Within HSE06 on r2SCAN geometries, an O atom (neighbours Ga at 1.86 Å (which has 4 O), In at 2.08 Å (5 O), Zn at 2.24 Å (6 O), In at 2.30 Å (4 O); 3.53 Å from the defect) at an O vacancy holding one H (charge -1; as H on metal; the missing O was bonded to 2 In, 1 Ga and 1 Zn; nearest metals In at 1.9 Å, Ga at 1.9 Å, Zn at 2.0 Å, In at 2.7 Å and Ga at 3.6 Å) in amorphous InGaZnO4 cooled from the melt at 270 K/ps (remark: such values missed their lab check; a learned potential made the glass; it may ionize in a larger cell; metals trap two of the electrons, and in HSE06 such forms are almost never as stable as charge +1) is found to have an oxygen-17 quadrupolar coupling C_Q of -3.26 MHz and an electric field gradient asymmetry parameter of 0.37.